Calculated properties

| compound | space group | case | functional | remark | total effective activation energy Q for diffusion by Lu_i at 300 °C, sum of interstitial formation and migration terms [eV] |
|---|---|---|---|---|---|
| Al2 Lu1 | Fd-3m, cubic | 0.2 at% Lu above stoichiometry | PBEsol + dilute-defect thermodynamics | the same calculation in r2SCAN missed its lab check on diffusion in compounds; a lower path may exist | 4.85 |